Calculated properties

We ran DFT-HSE06 on CoPtAsO6 (P312, #149) (temperature: 300) and found that its HSE06 lattice thermal conductivity κ_lat in the c direction at 300 K from the phonon Boltzmann equation is 32.75 W/(m K).